rev-vdW-DF2 predicts that a 4 ML MoS2 film with layer sequence (AbA)(BcB)(CaC)(AcA) (registry given bottom first, anions in caps) (remark: not checked against measurements) has an absolute VBM position (referenced to the vacuum above) of -5.584 eV and an energy of the conduction band bottom with the top-side vacuum level set to zero of -4.606 eV.
scalar-relativistic LDA predicts that an isolated pair of neutral N and Ba atoms (lowest electronic state found, classical scattering by the repulsive part of the potential, by centre-of-mass energy) (remark: not checked against measurements) has a diffusion cross section at 100 eV of 3.03 Å², a diffusion cross section at 300 eV of 1.81 Å², a diffusion cross section at 1000 eV of 0.867 Å² and a diffusion cross section at 3000 eV of 0.391 Å².
optB88-vdW//r²SCAN+rVV10 gives the reaction O-[C6H11]* + MoCl5 → O-MoCl4* + [C6H11]Cl at a full inhibitor layer of 3-hexyne (bound by hexyne + H* → C6H11*; 2.5 per nm²) on OH-terminated amorphous HfO2 (6.7 OH nm⁻²) (1.19 nm² supercell) (remark: not checked against measurements; one patch of a glass that a learned potential made; the separated products may be too high) an E(separated products) − E(separated reactants) of -0.38 eV.
RPBE on rescaled PBEsol geometries gives a suspended 0.44 nm diameter [111]-oriented nanowire of platinum (Pt) (space group Fm-3m) (7 atoms/cell, 300 K, I ∥ wire axis) (remark: not checked against measurements) a ballistic conductance G with a rigid -0.2 eV shift of the Fermi level of 2.34 G₀, a ballistic conductance G with a rigid -0.1 eV shift of the Fermi level of 2.68 G₀, a ballistic conductance G with a rigid +0.1 eV shift of the Fermi level of 1.91 G₀ and a ballistic conductance G with a rigid +0.2 eV shift of the Fermi level of 1.52 G₀.
DFT-HSE06 gives substitutional cobalt in cubic diamond (carbon) (net charge +1 e) (remark: from a small supercell, whose images affect the defect strongly) a shortest Co–C distance around Co (×4) of 1.73 Å and a stretching force constant between cobalt and each of its 4 nearest carbon atoms of 26.9 eV/Å².
DFT-PBEsol predicts that the Al adatom on a CsCl-type ScAl(100) surface whose outermost layer is aluminum (ideal bulk truncation, energetically most favorable termination) (remark: not checked against measurements) has an effective formation energy at 300 °C relative to the stoichiometric bulk crystal of 1.06 eV.
r²SCAN+rVV10//rev-vdW-DF2 predicts that the WO(a) → W(a) + O(a) dissociation step on the W(110) facet (remark: this method puts whole depositions too far uphill) has a reaction energy for separately adsorbed reactants and products of -0.68 eV.
DFT-r2SCAN predicts that interstitial As in β-Ga2O3 (space group C2/m) (remark: this charge state isn't settled) has a r_min(As–O), charge state q = +5 of 1.82 Å, a r_min(As–O), charge state q = +3 of 1.71 Å, a r_min(As–O), charge state q = +1 of 1.98 Å, a r_min(As–O), charge state q = 0 of 2.00 Å and a r_min(As–O), charge state q = -1 of 1.72 Å.
rev-vdW-DF2 gives an adsorption layer of NH2 on the (021) facet of TiSi2 (C49 phase, silicon termination, cell edges a < c < b) (surface cell area 1.36 nm²) (remark: not checked against measurements; the surface itself rearranges; may be far too high, as forms that rebuild the surface were set aside) a mean formation energy per adsorbate at 16.2 per nm², against NH3(g) and H2(g) of -0.20 eV.
DFT-r2SCAN predicts that a Ga atom (bonded to 4 O; 3.73 Å from the defect) at an O vacancy holding two H (charge 0; as two H on metals; the missing O was bonded to 3 Ga; nearest metals Ga at 1.6 Å, Ga at 2.2 Å, Ga at 3.1 Å, Zn at 3.2 Å and Ga at 3.3 Å) in amorphous Ga-Zn oxide (Ga:Zn = 2:1) (remark: not checked against measurements; a learned potential made the glass; with the core hole its sign may differ) has an initial-state Ga 1s core-level shift (CLS) from the mean Ga binding energy in the defect-free film of 0.54 eV and an initial-state ΔBE(Ga 1s) vs. the same atom without the defect of -0.03 eV.
HSE06 on r²SCAN geometries predicts that an In atom (bonded to 6 O; 3.01 Å from the defect) at an O vacancy holding two H (charge +2; as one H on metal and a hydroxyl; the missing O was bonded to 2 In and 2 Zn; nearest metals In at 1.9 Å, In at 2.1 Å, Zn at 2.4 Å, Zn at 3.1 Å and Ga at 3.6 Å) in low-density amorphous InGaZnO4 (5.53 g/cm³) (remark: such values missed their lab check, which had only other elements; a learned potential made the glass) has a nuclear quadrupole interaction constant C_Q(¹¹⁵In) of 249 MHz.
rev-vdW-DF2 gives cyclo[C(CHCH2)CHCHCHCHCH]_ad + O_ad → cyclo[C(CHCH)CHCHCHCHCH]_ad + OH_ad on the (10-11) surface of Ru (remark: this method missed its lab check) a reaction barrier referenced to the separately adsorbed reactants of 1.41 eV.
RPBE on r²SCAN geometries gives Mn on Al's site in Al3Sc (space group Pm-3m) a local magnetic moment on Mn of 3.03 μ_B.
DFT-r2SCAN predicts that shear displacement of 1/6[11-2] across the (111) slip plane in indium monophosphide (InP) (space group F-43m) (glide set, free-hole concentration of 2×10²⁰ cm⁻³) (remark: not checked against measurements) has an unstable stacking-fault energy, relaxed only along the normal of 1053 mJ/m², a fractional slip displacement at the energy maximum, relaxed only along the plane normal of 0.5, a peak restoring shear stress from the GSFE curve, normal-only relaxation of 14.03 GPa and a generalised stacking fault energy at complete slip, with relaxation restricted to the normal direction of 19.2 mJ/m².
HSE06 on r²SCAN geometries predicts that an O atom (bonded to 2 Ga and 1 Zn at 1.84 to 1.96 Å) in amorphous In-Ga-Zn oxide (In:Ga:Zn = 1:1:4) (defect-free, quenched sample 1) (remark: such values missed their lab check; a learned potential made the glass) has a ¹⁷O NMR quadrupolar coupling parameter C_Q of 5.67 MHz.
r²SCAN ΔSCF predicts that a Ti atom (bonded to 1 H at 2.03 Å, 2 C at 2.10 to 2.11 Å and 2 Al at 2.80 to 2.96 Å; bonded to the added H; 4.1 Å into the electrode from the electrode's outer plane) at interstitial H (4.1 Å into the electrode from the electrode's outer plane) in a stack of Ti3AlC(001)/m-HfO2(001)/Ti3AlC(001) MIM structure (remark: atoms' shifts narrowly missed their lab check; one small model of the interface; the stack's own moments are left out) has a Ti 2p chemical shift relative to the same atom in the absence of the defect of -0.03 eV.
G₀W₀@r²SCAN + r²SCAN relaxation energies gives Cr on Al's site in YAl3N4 (space group Cm) (an ordered alloy, on the 2a site with 4 N neighbours at a mean 1.95 Å) (remark: less sure for a partly filled d or f shell; an unsure finite-size correction; the host's gap may be too narrow; not converged with the cell's size; not checked against measurements) an E(+3/+2) - E_VBM of 0.45 eV.
TASK on r²SCAN geometries predicts that Se-doped InAs (F-43m, 6.25% of As sites substituted, 1.1×10²¹ cm⁻³) (ordered neutral dopants, r2SCAN+rVV10 lattice parameters of the pristine host, spin-orbit coupling neglected) (remark: not checked against measurements) has a valence-band shift ΔE_v relative to the undoped crystal, aligned at the host cores of -0.130 eV, a spectral weight retained by the valence band edge of 97 %, a fraction of the valence band edge state on selenium of 2.8 %, a change in CBM energy due to doping, with the host atom cores as reference of -0.154 eV, a conduction-band-edge spectral weight after doping of 99 % and a percentage contribution of selenium to the conduction band minimum (CBM) of 2.5 %.
r²SCAN-D4//ωB97X-D3(BJ) predicts that the reaction MgI(OH)(g) → Mg(OH)(g) + I(g) (remark: not checked against measurements) has a BDE(0 K) of 3.40 eV.
scalar-relativistic r²SCAN predicts that the Si–Xe pair (neutral atoms, isolated) (lowest potential curve found, separated-atom asymptote set to zero) (remark: not checked against measurements) has a two-body interaction energy at 0.6 Å separation of 840.4 eV, a two-body interaction energy at 0.7 Å separation of 514.0 eV, a two-body interaction energy at 0.8 Å separation of 322.4 eV, a two-body interaction energy at 0.9 Å separation of 212.0 eV, a two-body interaction energy at 1 Å separation of 145.3 eV and a two-body interaction energy at 1.1 Å separation of 102.3 eV.
CCSD(T)//ωB97X-D3(BJ) gives the gas-phase dissociative ionization e⁻ + AsF3 → AsF2⁺ + F + 2 e⁻ (remark: not checked against measurements) a thermodynamic threshold energy at 0 K of 14.06 eV.
r²SCAN+rVV10 predicts that the reaction P-O + H2O → P-OH + H-O of one molecule with one P-O bond in B- and P-doped silica glass with B:P:Si = 3:2:14 (simulated as Si28B6P4O75) (single representative site, bond length 1.57 Å, bond angle 127° at the leaving O, nearest neighbors 4 O for the attacked P and 1 P and 1 Si for the leaving O) (remark: this method missed its lab check on reaction energies; the glass is a bond-switching model) has a ΔG of reaction at 25 °C, 1 bar per gas of 0.13 eV, a ΔG of reaction at 400 °C, 1 bar per gas of 0.77 eV and a ΔG of reaction at 900 °C, 1 bar per gas of 1.57 eV.
DD-RSH-CAM predicts that Bi on Ga's site in wurtzite GaN (space group P63mc) (remark: spin-orbit coupling matters here, and is left out) has an E(+2/+1) - E_VBM of 1.82 eV, an E_CBM - E(+2/+1) of 1.81 eV, an E(+1/0) - E_VBM of 2.50 eV and an E_CBM - E(+1/0) of 1.13 eV.
r²SCAN+rVV10 predicts that the reaction [C2H3O2]* + Ta(NMe2)5 → NMe2* + [C2H3O2]Ta(NMe2)4 (Ta(NMe2)5 = pentakis(dimethylamido)tantalum) at a full inhibitor layer of acetic acid (bound by AcOH + OH* → C2H3O2* + H2O; 0.7 per nm²) on methylated amorphous SiO2 (a model of SiOCH), with 2.8 Si-CH3 and 1.4 OH per nm² (1.45 nm² cell) (remark: one patch of a glass that a learned potential made; the slab may have a lower form) has a Bader charge on the reacting Si atom in the transition state of 3.28 e, a Bader charge on the reacting O atom in the transition state of -1.31 e, a Bader charge on the reacting Ta atom in the transition state of 2.66 e and a Bader charge on the reacting N atom in the transition state of -1.42 e.